Computed values

| compound | symmetry | theory | remark | net magnetic moment μ [Bohr magnetons per atom] |
|---|---|---|---|---|
| InNiO₃ | P2₁/c | HSE06 | - | 0.20 |
| Ti₂S₃ (titanium sesquisulfide) | C2/m | r2SCAN+rVV10 | the magnetic order is undecided | 0.02 |
| wurtzite indium(III) phosphide | - | r2SCAN+rVV10 | - | 0.00 |
| Rh₃SiTa | P6₃/mmc | r2SCAN | - | 0.00 |
| H₆ScY₂ | I4/mmm | r2SCAN | - | 0.00 |
| BCo₂Fe₂ | Amm2 | r2SCAN | the magnetic order is undecided | 1.75 |
| Fe₂GeSn | P3̄m1 | r2SCAN | the magnetic order is undecided | 1.21 |
| MoSn₂Te₅ | Cm | r2SCAN+rVV10 | the magnetic order is undecided | 0.08 |
| CMn₂Tc | Pnma | r2SCAN | - | 0.00 |
| CCoLa | P4₂/mmc | r2SCAN | - | 0.00 |
| MnGeSi2N5 | P-1 | r2SCAN | - | 0.00 |
| AmLa₅PuTh₈ | P3m1 | r2SCAN+rVV10 | the magnetic order is undecided | 0.00 |